* Sc7Mo12TcO48 (P1): hybrid DFT (HSE06) theoretical E_gap 1.34 eV